Calculated properties

According to r2SCAN, F on O's site in cubic Y2O3 (space group Ia-3) (remark: this charge state isn't settled) has a nearest-neighbor F-Y distance (charge state 0) of 2.36 Å and a displacement of F from the lattice site in charge state 0 of 0.05 Å.